Calculations on tetragonal Ag$_{2}$ZnSiTe$_{4}$ in I$\bar{4}$2m (temperature: 600, bands: hse06, carriers: holes, doping: 19) with AMSET without the carriers' screening of phonons (r2SCAN's bands fitted to HSE06's, with spin-orbit coupling) yield a S (AMSET, p = 10¹⁹ cm⁻³, T = 600 K) of 315 μV K⁻¹, a p-type PF_max (AMSET, 600 K) of 14.4 μW/(cm K²), a (S²σ)_max for hole doping along the highest-PF axis (AMSET, T = 600 K) of 16.0 μW/(cm K²), a thermoelectric power factor (PF) anisotropy ratio, best/worst axis, with hole doping optimized for the best axis (AMSET, T = 600 K) of 1.5 and a peak p-type ZT at 600 K with an assumed lattice thermal conductivity of 0.49.
Calculations on rhombohedral Sc$_{2}$Zr$_{6}$Ir in R$\bar{3}$ with r²SCAN yield a calculated density of 6.88 g cm⁻³, a cohesive energy of 5.70 eV/atom and a density of states at the Fermi energy of 1.312 per eV per atom.
Calculations on SrTa2Si4O14 in Cm with at 0 K, r2SCAN yield a largest component of the clamped Pockels tensor of 50.64 pm/V, a clamped Pockels figure of merit n³r maximised over direction of 303.2 pm/V and a largest clamped electro-optic figure of merit n³r/ε with ε along the field of 10.55 pm/V.
Calculations on rhombohedral Ho$_{3}$Mn$_{2}$Cu$_{7}$ in R$\bar{3}$m with revTPSS yield a calculated density of 9.47 g cm⁻³ and a density of states at the Fermi energy of 0.60 per eV per atom.